a-SiO2 (4.1 OH/nm²), band of the O-H stretch of hydrogen-bonded OH bonded to Si (the 2nd highest in wavenumber of 3 such; one mode per cell) at the reacting site after the step O-H* + SiMe3(OMe) → O-SiMe2(OMe)* + CH4, A_cell = 1.5 nm²; r2SCAN+rVV10 (remark: not checked against measurements; one small patch, and a learned potential made the glass; the product may have lower forms); IIR per cell (E ⊥ surface) 0.7 km/mol